Calculated properties

When cubic ZnCr<sub>2</sub>O<sub>4</sub> in Fd-3m is calculated with r2SCANh (remark: in its own antiferromagnetic order), the magnetization M is 0.00 μB per atom.
When marcasite-type FeSe<sub>2</sub> in Pnnm is calculated with PBE+U (remark: in its own antiferromagnetic order), the magnetization M is 0.00 μB per atom.
We ran HSE06+D3 on tetragonal Mo<sub>2</sub>N and found that its magnetization M is 0.00 μB per atom.
We ran LAK on wolframite-type NiWO<sub>4</sub> (remark: in its own antiferromagnetic order) and found that its magnetization M is 0.00 μB per atom.
We ran vdW-DF-cx on orthorhombic CoB in Pnma and found that its magnetization M is 0.00 μB per atom.
When tetragonal Na<sub>2</sub>Ti<sub>2</sub>As<sub>2</sub>O in I4/mmm is calculated with r2SCANh (remark: in its own antiferromagnetic order), the magnetization M is 0.00 μB per atom.
We ran BEEF-vdW on A15 Nb<sub>3</sub>Sn and found that its magnetization M is 0.00 μB per atom.
We ran r2SCAN0 on cubic EuF<sub>2</sub> and found that its magnetization M is 2.33 μB per atom.